DFT results

An O atom (bonded to 1 In, 1 Ga and 1 Zn; 3.21 Å from the defect) at an O vacancy holding one H (charge -1; as H on metal; the missing O was bonded to 1 In and 2 Ga; nearest metals Ga at 1.6 Å, Ga at 1.8 Å, In at 2.3 Å, Zn at 3.2 Å and Zn at 3.2 Å) in low-density a-InGaZnO4 (ρ = 4.75 g/cm³) was studied in LAK on r2SCAN geometries (remark: such values missed their lab check; a learned potential made the glass; metals trap two of the electrons, and in HSE06 such forms are almost never as stable as charge +1), where its quadrupole coupling C_Q of ¹⁷O equals 4.92 MHz.